DFT results

At the r2SCAN level, a substitutional Hf impurity at the Lu site in hexagonal LuH3 (1 in 6) shows a substitution energy E_sub of 1.20 eV.
At the PBEsol level, V3Au2 [I4/mmm, no. 139] shows a bulk modulus K of 195 GPa.